Simulation summary

formula, space group, system, method, density of states within about 0.4 eV of the Fermi level [states/eV per atom]
CdSi, Pnma, using the MgSi cell parameters, LAK, 0.229
Ti8Mo2NiPd, I4/mmm, -, GGA-PBEsol, 1.294